HSE06 run on monoclinic AgZnInSe₃ (Cm), (010) surface plane, 6.2 Å thick layer finished: calculated Eg (direct) = 2.066 eV
HSE12 run on monoclinic TlZnCl₃ (C2/m) finished: calculated Eg (direct) = 5.588 eV
HSE03 run on monoclinic HfWS₄ (P2₁), (100) surface plane, 11.3 Å thick layer (remark: doubtful: the gap is so narrow that the bands may be crossed or inverted) finished: calculated Eg (direct) = 0.215 eV
HISS run on CaPb2Te3 (P-3m1) finished: calculated Eg (direct) = 1.783 eV
HSE06 run on Y2BiSbO8 (Cmmm), (010) surface, 10.8 Å film finished: calculated Eg (direct) = 1.940 eV
r2SCAN run on trigonal K₃Cl₂I (P3̄m1), (112̄0) surface plane, 6.9 Å thick layer finished: calculated Eg (direct) = 4.184 eV
r²SCAN+SOC run on trigonal dilithium hexafluorozirconate (Li₂ZrF₆) (P3̄1m) finished: calculated Eg (direct) = 7.654 eV
r²SCAN+D3(BJ) run on orthorhombic Pd₂Se₃ (Cmcm), 2D form, 2 monolayers finished: calculated Eg (direct) = 0.607 eV